According to HSE06, the W_Mo defect in hexagonal MoAl5 (P6_322) (substituted fraction x = 1/6) has a substitution energy of 0.5 eV. At the r²SCAN+D3(BJ)-ATM level, the I_Te defect in monoclinic AgCuGa2Se2Te2 (C2) (substituted fraction x = 1/10) (remark: doubtful) shows a substitution energy of 0.7 eV.